When monoclinic ordered In0.5Ga0.5Al2BiSb2 (Cm) is calculated with mBJ, the theoretical band gap is 0.55 eV.

We ran r2SCAN meta-GGA on tetragonal IrMn8 (I4/mmm) (remark: not the ground state; doubtful) and found that its B0 is 317 GPa.

We ran r²SCAN+rVV10 on monoclinic Sb2STe2 (P2/m) (under uniaxial strain of -1% in the [010] direction) and found that its V/N is 30.1 A^3/atom.

When In4S2Se3Te (Pm) is calculated with r²SCAN+rVV10 (remark: doubtful: the gap is so narrow that the bands may be inverted), the hole effective mass mh* harmonically averaged over directions is 0.467 mₑ.